Simulation summary

rev-vdW-DF2 gives neutral Te on the Nb site (Te_Nb) in trigonal NbWSe₃Te (space group P3m1) (24-atom host supercell) an average displacement of first-nearest-neighbor atoms away from the defect site of 0.180 Å and a largest host-atom relaxation distance of 0.241 Å.
PBE+D3(BJ) predicts that a neutral Te-site vacancy (V_Te) (site 2 of 6) in monoclinic BiSb₃Te₆ (space group Cm) (30-atom host supercell) has an average displacement of first-nearest-neighbor atoms away from the defect site of -0.150 Å and a largest host-atom relaxation distance of 0.154 Å.
DFT-r2SCAN predicts that neutral In on the Ag site (In_Ag) in chalcopyrite InAgS₂ (space group I-42d) (32-atom host supercell) has an average displacement of first-nearest-neighbor atoms away from the defect site of 0.254 Å and a largest host-atom relaxation distance of 0.267 Å.
DFT-r2SCAN predicts that a neutral Co-on-Al antisite (next to 6 Al, 4 Co and 4 Ir) in IrCoCuAl3 (space group P4mm) (24-atom cell) has an average displacement of first-nearest-neighbor atoms away from the defect site of -0.005 Å and a largest host-atom relaxation distance of 0.044 Å.
DFT-PBEsol predicts that a neutral Sb-on-Al antisite in InAlNSb (space group P3m1) (36-atom cell) has an average displacement of first-nearest-neighbor atoms away from the defect site of -0.083 Å and a largest host-atom relaxation distance of 0.307 Å.
DFT-r2SCAN gives a neutral Ta-site vacancy (V_Ta) (site 1 of 2) in orthorhombic WTaN₂ (space group Pmm2) (24-atom host supercell) an average displacement of first-nearest-neighbor atoms away from the defect site of 0.093 Å and a largest host-atom relaxation distance of 0.123 Å.
DFT-PBE gives a neutral Li-site vacancy (v_Li) in orthorhombic VMgLiO₄ (space group Cmcm) (28-atom host supercell) an average displacement of first-nearest-neighbor atoms away from the defect site of 0.083 Å and a largest host-atom relaxation distance of 0.091 Å.
DFT-PBEsol predicts that a neutral P-site vacancy (V_P) (site 1 of 4) in monoclinic B₅NP₄ (space group Cm) (30-atom host supercell) has an average displacement of first-nearest-neighbor atoms away from the defect site of 0.177 Å and a largest host-atom relaxation distance of 0.642 Å.
DFT-r2SCAN gives a neutral Al-site vacancy (V_Al) in trigonal AlBNSb (space group P3m1) (36-atom host supercell) an average displacement of first-nearest-neighbor atoms away from the defect site of 0.420 Å and a largest host-atom relaxation distance of 0.420 Å.
DFT-PBE predicts that a neutral Si-site vacancy (V_Si) (next to 5 Si, 2 Ta and 3 W) in orthorhombic W₃TaSi₈ (space group Pmmm) (24-atom host supercell) has an average displacement of first-nearest-neighbor atoms away from the defect site of -0.017 Å and a largest host-atom relaxation distance of 0.102 Å.
DFT-r2SCAN gives a neutral S-site vacancy (V_S) in HP3-SiS₂ (24-atom host supercell) an average displacement of first-nearest-neighbor atoms away from the defect site of -0.340 Å and a largest host-atom relaxation distance of 0.493 Å.
DFT-PBE gives a neutral Ca vacancy (6-fold site) in LiCa4GaAs4 (space group Cm) (30-atom cell) an average displacement of first-nearest-neighbor atoms away from the defect site of 0.064 Å and a largest host-atom relaxation distance of 0.328 Å.
DFT-PBEsol gives a neutral Ge vacancy (site 1 of 3) in SiGe (space group P3m1) (under +1.5% of biaxial strain in the (0001) plane ({111} on the underlying cubic axes), 24-atom cell) an average displacement of first-nearest-neighbor atoms away from the defect site of -0.173 Å and a largest host-atom relaxation distance of 0.463 Å.
DFT (LDA) gives a neutral Be vacancy (site 1 of 3) in Be3Cu (space group C2/m) (24-atom cell) an average displacement of first-nearest-neighbor atoms away from the defect site of -0.029 Å and a largest host-atom relaxation distance of 0.199 Å.
DFT-PBEsol predicts that a neutral Y-on-Sc antisite (site 2 of 3) in YSc2N3 (space group Pmmm) (24-atom cell) has an average displacement of first-nearest-neighbor atoms away from the defect site of 0.062 Å and a largest host-atom relaxation distance of 0.068 Å.
DFT-PBE gives a neutral Mn-site vacancy (V_Mn) in L21 InNi₂Mn (32-atom host supercell) an average displacement of first-nearest-neighbor atoms away from the defect site of 0.046 Å and a largest host-atom relaxation distance of 0.053 Å.